Computed values

Calculations on ordered CsMg0.5Cd0.5P [P-4m2] with rSCAN (remark: doubtful: it includes the strain energy of another functional's geometry) yield a formation energy of -0.61 eV/atom.
Calculations on ordered CsHgBrI1.5Cl0.5 [Pm] (+1.6% uniaxial strain parallel to [001]) with SevenNet-0 (machine-learned potential) yield a volume of 51.6 Å³/atom.
Calculations on ordered In0.2Al0.8As0.8Sb0.2 [R3m] with SCAN yield an electron effective mass of 0.10 m_e.
With HSEsol, we obtain for Mn2Co3NiAu2N [Fmm2] (-2.25% biaxial strain in the (001) plane) a theoretical band gap of 0.00 eV.